Computed values

Q: What does r2SCAN+rVV10 give for Pt(MeCp)Me3 adsorbed on hydroxylated monoclinic HfO2(-111), with 2.3 terminal OH, 2.3 bridging OH and 2.3 H2O per nm² (molecularly adsorbed at 0.76 per nm²)?
A: The q_ads (Bader, net) is 0.03 e and the change in vacuum level on adsorption is -0.09 eV.

Q: What does rev-vdW-DF2 give for Al(N(CH3)2)(iPr-amd) adsorbed on Al/Ni-terminated NiAl(110) (iPr-amd: N,N'-diisopropylacetamidinate)?
A: The total net Bader charge summed over the adsorbate atoms is 0.36 e, the work-function difference between the surface with and without the adsorbate, one adsorbate per 1.64 nm² is -1.21 eV and the top harmonic vibrational frequency of the adsorbed species is 3065 1/cm.

Task: estimate the rev-vdW-DF2 result for SiHOC(CH3)(CHC(CH3)(O)) adsorbed on Rh(111).
Answer: total net Bader charge summed over the adsorbate atoms 0.23 e, work-function difference between the surface with and without the adsorbate, one adsorbate per 1.01 nm² -0.65 eV and top harmonic vibrational frequency of the adsorbed species 3050 1/cm

Task: estimate the r2SCAN+rVV10 result for NH adsorbed on bare C54-TiSi2(001) (coverage 0.64 per nm², intact) (remark: the thin slab distorts; the surface is metastable, as it has a lower form).
Answer: q_ads (Bader, net) -1.58 e, adsorption-induced work function change -0.17 eV and absolute net spin population of the adsorbate from Hirshfeld analysis 0.00 μ_B

Q: What does r2SCAN+rVV10 give for Si3H8 on the hydroxylated (0001) face of alpha-phase Al2O3 bearing 15.3 bridging OH nm⁻² (molecularly adsorbed at 0.73 per nm²) (remark: some Bader basins are ill defined)?
A: The q_ads (Bader, net) is 0.02 e.

Task: estimate the r2SCAN+rVV10 result for acetic acid adsorbed on Si(100)-(2×1), with one NH2 and one H on each dimer, and every NH2 on the same side of the row (molecularly adsorbed at 0.85 per nm²) (remark: at best metastable, as a reacted form is lower in r2SCAN+rVV10).
Answer: q_ads (Bader, net) -0.08 e and change in vacuum level on adsorption -0.10 eV

Task: estimate the rev-vdW-DF2 result for the Mo(CH3)Cl3/Mo(110) adsorption system (remark: a bond is so stretched that an adsorbate may be little more than its pieces).
Answer: total net Bader charge summed over the adsorbate atoms -1.41 e, work-function difference between the surface with and without the adsorbate, one adsorbate per 1.12 nm² -0.33 eV and top harmonic vibrational frequency of the adsorbed species 2987 1/cm

Task: estimate the rev-vdW-DF2 result for the SiH3/Ru(10-11) adsorption system (remark: some starts fell apart, so it may be short-lived).
Answer: total net Bader charge summed over the adsorbate atoms 0.16 e, work-function difference between the surface with and without the adsorbate, one adsorbate per 0.93 nm² -0.22 eV and top harmonic vibrational frequency of the adsorbed species 2145 1/cm

Task: estimate the r2SCAN+rVV10 result for HfI4 adsorbed on α-cristobalite SiO2(101) with 2.4 × 10¹⁴ OSiMe3 and 2.4 × 10¹⁴ OH per cm² (molecularly adsorbed at 0.61 per nm²) (remark: distant slab atoms move, so it may depend on the cell's size; one of several forms of this termination).
Answer: q_ads (Bader, net) 0.07 e and change in vacuum level on adsorption 0.16 eV

Task: estimate the rev-vdW-DF2 result for OSiO on the Si-terminated PtSi(011) surface (axes b < a < c).
Answer: total net Bader charge summed over the adsorbate atoms -1.58 e, work-function difference between the surface with and without the adsorbate, one adsorbate per 1.58 nm² -0.01 eV and top harmonic vibrational frequency of the adsorbed species 854 1/cm

Q: What does r2SCAN+rVV10 give for SiH4 adsorbed on GaN(0001), with three Cl for every four top Ga atoms (coverage 0.95 per nm², intact) (remark: the slab has an unscreened polarization field)?
A: The q_ads (Bader, net) is 0.01 e and the change in vacuum level on adsorption is 0.00 eV.

Task: estimate the rev-vdW-DF2 result for the NH/Ir(211) adsorption system.
Answer: total net Bader charge summed over the adsorbate atoms -0.50 e, work-function difference between the surface with and without the adsorbate, one adsorbate per 1.09 nm² -0.36 eV and top harmonic vibrational frequency of the adsorbed species 3370 1/cm